DFT results

PBEsol (partly with r2SCAN force constants) + T-matrix and Boltzmann transport run on beta-silicon carbide, Ti-on-C substitution, spin-1/2 defects of charge +1 at 1×10²⁰ cm⁻³, off-site Ti in a vacancy-interstitial-type geometry, free-carrier scattering omitted (remark: the same calculation in r2SCAN missed its lab check on dopants that give free carriers; the defect's scattering is probably a little low; leaves out scattering by the defect's spin or reorientation; may not be converged in the phonon mesh; from a small supercell, whose images affect the defect strongly; sensitive to a small gap between the defect's levels) finished: lattice thermal conductivity at 300 K (free paths limited by boundaries to 20 nm) = 24.0 W/(m K), lattice thermal conductivity at 300 K (free paths limited by boundaries to 100 nm) = 44.5 W/(m K), lattice thermal conductivity at 300 K (free paths limited by boundaries to 1000 nm) = 72.3 W/(m K)